Simulation summary

Calculations on a neutral Cu interstitial in Y2Cu3InGa4 (P-4m2) (30-atom cell, from the pure elements) with DFT (r2SCAN) yield a formation enthalpy of 1.40 eV.
Calculations on the (10-10) surface of Ti2Cu3Al (P63/mmc) (8.5 Å film) with DFT (r2SCAN) yield a surface energy γ of 1.98 J m-2.
With HSE06@PBE, we obtain for InGaAl2P2Sb2 (010) (Cm) (slab thickness = 4.1 Å) an ionization energy of 5.66 eV.
Calculations on the (100) surface of KCeSe4 (P4/nbm) (12.5 Å film) with DFT (PBEsol) yield a total magnetic moment per atom of 0.17 μ_B/atom.
With DFT (r2SCAN), we obtain for TiPdSi (001) (Pnma) (slab thickness = 11.0 Å) a surface energy γ of 2.37 J m-2.
Calculations on YbPb3 (111) (Pm-3m) (slab thickness = 11.1 Å) with BLYP (remark: doubtful) yield a work function φ of 3.31 eV.
Calculations on a neutral Pt-on-Rh antisite in RhPtGa4 (P4/mmm) (48-atom cell) with DFT (PBEsol) (remark: doubtful) yield an average DOS within approximately ±0.4 eV of the Fermi level of 0.440 states/eV per atom.
Calculations on a Te_S center (site 4 of 4) in a sheet of Hf3TiS4Se4 (1/12 substitution) with sX-LDA (remark: doubtful) yield an ionization energy of 6.30 eV.
With PET-OMat-S+D3(BJ) (machine-learned potential), we obtain for a Pb_Bi center in BiTlF6 (R-3) (1/4 substitution) an energy of substitution of 1.61 eV.
With DFT (r2SCAN), we obtain for Ba2Sn3PbTe6 (Cm) a mh* (harmonic average over directions) of 0.251 m_e and a ΔE_mix vs. P-3m1 BaPb2Te3 and P-3m1 BaSn2Te3 of 0.970 meV atom⁻¹.
With DFT (PBEsol), we obtain for a Cl_S center (site 2 of 2) in Sc4CS3 (I4/mmm) (1/12 substitution) an energy of substitution of 1.35 eV.
With hybrid DFT (HSE06), we obtain for a S_As center (site 4 of 8) in In3Ga2Al3As8 (Cm) (1/24 substitution) (remark: doubtful: it includes the strain energy of another functional's geometry) an energy of substitution of 0.78 eV.
Calculations on SrRuSb2 (P4/nmm) with DFT (r2SCAN) yield a cell length a of 4.401 angstrom, a c lattice constant of 11.02 angstrom, a volumetric mass density of 6.724 g cm⁻³, a nearest-neighbor distance averaged over all atoms of 2.931 angstrom and a minimum interatomic distance of 2.596 angstrom.
With DFT (PBEsol), we obtain for Ti6Pb2O (10-10) (P-3m1) (slab thickness = 20.6 Å) a surface energy γ of 1.42 J m-2.
With DFT (r2SCAN), we obtain for a neutral Ga_i center in ZnGa6SnN8 (Pm) (32 atoms per supercell) a largest host-atom relaxation distance of 0.897 angstrom.
Calculations on a Ru_Pt center (11-fold site) in Pt2Ge (P31m) (1/18 substitution) with DFT (PBEsol) yield a cell length a of 6.734 angstrom, a c lattice constant of 3.498 angstrom, a mean dopant-site bond length (CN = 11) of 2.745 angstrom and a relative variation of the volume per atom of 0.043 %.